First-principles data

## Nb2F (Fmmm)
LAK results
density of states within about 0.2 eV of the Fermi energy: 0.538 states/eV per atom
average band velocity magnitude at E_F: 5.084 10⁵ m/s